Simulation summary

## trigonal Mg3Hg2ZnSe6 [P3m1]
HSE06 results
theoretical band gap: 1.04 eV

## hexagonal BaSiTeO6 [P-6c2]
r²SCAN results
low-frequency dielectric constant: 8.8

## monoclinic BaCa3Zn4Ge4 [C2/m], -2.4% uniaxial strain along [001]
PBEsol results
DOS near EF (about ±0.4 eV): 0.262 states/eV per atom
strain-induced change in total energy: 5.218 meV/atom
uniaxial tensile stress (negative in compression): -3.089 GPa

## MoSi2-type Ti2Pd
MS2 results
remark: doubtful: it includes the strain energy of another functional's geometry
formation energy per atom: -0.46 eV/atom